Q: What does DFT-HSE06 give for C4 Pd1 Th6 [Cmcm]?
A: The theoretical band gap Eg is 0.0 eV.